{"compound": "rhombohedral AlF3(01-12)/rhombohedral InSe(0001) interface", "method": "r2SCAN+rVV10", "work of separation [J/m2]": 0.19, "minimum distance across the interface d_min [Å]": 3.00, "potential step due to the interface dipole [eV]": 0.08}